{"formula": "triclinic Cs2KV3F12", "sg": "No. 2", "xc": "r2SCAN+U shifted to the HSE06 gap", "refractive index for 589 nm light polarised at an angle of 17° to the b-axis": 1.51, "index of refraction at 589 nm for light polarized 13° from the c-axis": 1.52, "principal refractive index at 589 nm (axis close to the bc-plane normal)": 1.55}
{"formula": "BiAl2SbO8", "sg": "Cmmm", "xc": "r2SCAN", "E_hull [meV per atom]": 69, "E_coh per atom [eV per atom]": 4.96, "crystallographic density D_x [g/cm³]": 6.66, "E_form (SOC) [eV per atom]": -2.027}
{"formula": "orthorhombic Zr2Cu2Si3", "sg": "No. 63", "xc": "r2SCAN", "compression modulus [GPa]": 153}
{"formula": "Li5GaO4", "sg": "Pbca", "xc": "r2SCAN", "gallium 4s occupation number per atom": 0.5, "mean energy of the filled gallium 4s states measured from the valence band edge [eV]": -4.58, "gallium 4p occupation number per atom": 0.9, "mean energy of the filled gallium 4p states measured from the valence band edge [eV]": -2.56, "oxygen 2p occupation number per atom": 5.3, "mean energy of the filled oxygen 2p states measured from the valence band edge [eV]": -1.26}
{"formula": "orthorhombic Lu6Co2Ga", "sg": "No. 71", "xc": "r2SCAN", "density of states at the Fermi level [per eV per atom]": 0.73}
{"formula": "triclinic LiLa2CrO6", "sg": "No. 2", "xc": "r2SCAN+U", "average volume of lithium atoms by Bader partitioning [Å^3]": 3.0, "average volume of lanthanum atoms by Bader partitioning [Å^3]": 18.7, "average volume of chromium atoms by Bader partitioning [Å^3]": 7.5, "average volume of oxygen atoms by Bader partitioning [Å^3]": 15.2}
{"formula": "monoclinic Ni3Te2Se4", "sg": "No. 12", "xc": "r2SCAN", "DOS at E_F with SOC [per eV per atom]": 0.35}
{"formula": "tetragonal Cs2Li2TeSe", "sg": "No. 99", "xc": "r2SCAN+rVV10", "CBM effective mass [m₀]": 0.71}
{"formula": "ScHf2Zn6", "sg": "P6/mmm", "xc": "r2SCAN", "DOS at E_F with SOC [per eV per atom]": 0.51, "cohesive energy including spin-orbit coupling [eV per atom]": 3.09}
{"formula": "orthorhombic ScHfSi2", "sg": "No. 38", "xc": "r2SCAN", "average imaginary part of the interband relative permittivity (800–2500 nm)": 25}
{"formula": "NdCrO4", "sg": "I41/amd", "xc": "r2SCAN+U", "total moment (4f moments not included) [μB per formula unit]": 0.00}
{"formula": "LuCd2", "sg": "P6/mmm", "xc": "r2SCAN", "theoretical bandgap energy [eV]": 0.00}
{"formula": "hexagonal TaN", "sg": "No. 189", "xc": "r2SCAN", "elastic stiffness C11 [GPa]": 566, "elastic stiffness C12 [GPa]": 221, "elastic stiffness C13 [GPa]": 168, "elastic stiffness C33 [GPa]": 702, "elastic stiffness C44 [GPa]": 204}
{"formula": "tetragonal Ag3In", "sg": "No. 139", "xc": "r2SCAN", "ρλ figure of merit along the worst transport axis [×10⁻¹⁶ Ω m²]": 9.39}
{"formula": "orthorhombic Ti5CuZn4", "sg": "No. 51", "xc": "r2SCAN", "average Ti Bader charge [e]": 1.02, "average Cu Bader charge [e]": -1.16, "average Zn Bader charge [e]": -0.98}
{"formula": "tetragonal Co2RuInN", "sg": "No. 123", "xc": "r2SCAN", "principal component of the electric field gradient at the cobalt site [×10²¹ V/m²]": 2.54, "(V_xx − V_yy)/V_zz at the Co site": 0.18, "magnitude of the Co quadrupole coupling constant [MHz]": 25.8, "highest ν_NQR(Co) [MHz]": 5.50, "principal component of the electric field gradient at the ruthenium site [×10²¹ V/m²]": 3.12, "(V_xx − V_yy)/V_zz at the Ru site": 0.00}
{"formula": "orthorhombic Sr2MgUS5", "sg": "No. 36", "xc": "r2SCAN", "total magnetic moment per atom [Bohr magnetons per atom]": 0.22}
{"formula": "trigonal MgBe2N2", "sg": "No. 164", "xc": "r2SCAN shifted to the HSE06 gap", "refractive index perpendicular to the c axis at 589 nm": 2.04, "index of refraction along c at a wavelength of 589 nm": 2.11}
{"formula": "C6H6N4O8", "sg": "P-1", "xc": "r2SCAN+rVV10", "shear modulus [GPa]": 10.7, "E [GPa]": 27.0, "Poisson ratio": 0.26, "crystallographic density D_x [g/cm³]": 2.11, "incompressibility K [GPa]": 18.1, "universal anisotropic index": 0.94}
{"formula": "Mg4IrCu", "sg": "I422", "xc": "r2SCAN", "imaginary dielectric function ε_2 (interband only) at 0.5 eV": 85, "imaginary dielectric function ε_2 (interband only) at 0.75 eV": 68, "imaginary dielectric function ε_2 (interband only) at 1 eV": 70, "imaginary dielectric function ε_2 (interband only) at 1.25 eV": 36, "imaginary dielectric function ε_2 (interband only) at 1.5 eV": 23, "imaginary dielectric function ε_2 (interband only) at 2 eV": 15}
{"formula": "orthorhombic Cs4AuH3", "sg": "No. 47", "xc": "r2SCAN+rVV10", "formation energy [eV per atom]": -0.25}
{"formula": "tetragonal TiCuZn2", "sg": "No. 123", "xc": "r2SCAN", "shear modulus [GPa]": 62.1, "E [GPa]": 160, "Poisson ratio": 0.28, "crystallographic density D_x [g/cm³]": 7.23, "incompressibility K [GPa]": 124, "universal anisotropic index": 1.6}
{"formula": "Ba2Pd6SnAs", "sg": "R-3m", "xc": "r2SCAN", "formation energy [eV per atom]": -0.69}
{"formula": "monoclinic Au6InGe2", "sg": "No. 12", "xc": "r2SCAN", "C_abs/V of a small sphere in water (400–700 nm) [μm²/μm³]": 12, "C_abs/V of a small sphere in water (700–1350 nm) [μm²/μm³]": 2.7}
{"formula": "rhombohedral BaPtAl2", "sg": "No. 166", "xc": "r2SCAN", "Re(ε) at 633 nm": -3.4, "imaginary part of the dielectric function at 633 nm": 7.1}
{"formula": "cubic Yb3Ir4Ge13", "sg": "No. 223", "xc": "r2SCAN", "germanium 4s occupation number per atom": 1.4, "occupied Ge 4s band center relative to the Fermi level [eV]": -8.64, "germanium 4p occupation number per atom": 2.6, "occupied Ge 4p band center relative to the Fermi level [eV]": -3.69}
{"formula": "tetragonal Ba2ScPt7As3", "sg": "No. 119", "xc": "r2SCAN", "L* value": 74, "CIELAB a* (+ red, − green)": 7, "yellowness (b*)": 2, "colour coordinate C* (CIELAB)": 7}
{"formula": "HgAs2", "sg": "I4122", "xc": "r2SCAN+rVV10", "minimum As–As interatomic distance [Å]": 2.44, "closest Hg–As contact distance [Å]": 2.73}
{"formula": "YMg4Zn2", "sg": "Cmmm", "xc": "r2SCAN", "remark": "metallic, and in good metals electrons carry most of the heat", "K/G": 1.88, "P-wave velocity V_P [km s⁻¹]": 5.00, "shear wave velocity [km s⁻¹]": 2.79, "average sound velocity [km s⁻¹]": 3.11, "θ_Debye [K]": 334, "minimal lattice thermal conductivity (k_min) [W/m-K]": 0.77}
{"formula": "Fr2LiCoF6", "sg": "C2/m", "xc": "r2SCAN+U shifted to the HSE06 gap", "energy at which direct absorption first reaches 1 per micrometre [eV]": 4.75, "theoretical onset energy in excess of the band gap E_g [eV]": 0.74, "energy at which direct absorption first reaches 10 per micrometre [eV]": 5.14, "direct absorption coefficient at 589 nm [per μm]": 0.00, "theoretical maximum power conversion efficiency of a 0.5 μm thick solar cell from direct absorption [%]": 0.0}
{"formula": "tetragonal BaNiRhSn2", "sg": "No. 119", "xc": "r2SCAN", "bare Drude plasma energy [eV]": 4.28, "lowest principal unscreened plasma frequency [eV]": 3.69, "lowest plasmon energy [eV]": 11.51, "solar-weighted absorptance of an optically thick sample [%]": 47, "T_lum (film thickness 10 nm) [%]": 37, "hyperbolic bandwidth [eV]": 0.00}
{"formula": "monoclinic Y6RhSe3S2", "sg": "No. 12", "xc": "r2SCAN", "principal component of the electric field gradient at the rhodium site [×10²¹ V/m²]": -11.4, "(V_xx − V_yy)/V_zz at the Rh site": 0.20, "principal component of the electric field gradient at the sulfur site [×10²¹ V/m²]": -0.27, "(V_xx − V_yy)/V_zz at the S site": 0.62, "magnitude of the S quadrupole coupling constant [MHz]": 0.451, "highest ν_NQR(S) [MHz]": 0.239}